DFT results

| Formula | System | Theory | Remark | Result |
|---|---|---|---|---|
| bond-breaking step CH3OH* → CH2OH* + H* on chlorine-precovered iridium (111), 7.8 Cl nm⁻² | supercell area of 1.03 nm² | RPBE//rev-vdW-DF2 | the layer rearranges into a higher form than its reference, and a lower one may exist; the barrier may be too high, as the path starts above the reactants' lowest state; the search may have missed a lower arrangement of the layer; the reactant is unbound in this method, so this means little | forward barrier Ea,fwd, referenced to the adsorbed reactant 1.09 eV |
| reaction Rh(acac)(CO)2* → Rh(CH3C(O)CHC(CH2)O)(CO)2* + H* on Rh(211) precovered with 7.9 NH per nm² | 1.78 nm² cell, acac: acetylacetonate | rev-vdW-DF2 | this method missed its lab check on clean surfaces' barriers | forward barrier Ea,fwd, referenced to the adsorbed reactant 1.45 eV; transition-state energy relative to the gas-phase reactant -0.38 eV |